Computed values

[HSE06//r2SCAN+rVV10] GaN(101̄0) whose top Ga and N atoms carry one NH₂ and one H respectively, after adsorbing 1.0 HCl per nm², surface area of 0.99 nm² per cell: valence band edge of the top half of the slab, referenced to the vacuum level = -6.62 eV, lowest unoccupied state in the upper half of the slab, referenced to the vacuum level = -2.95 eV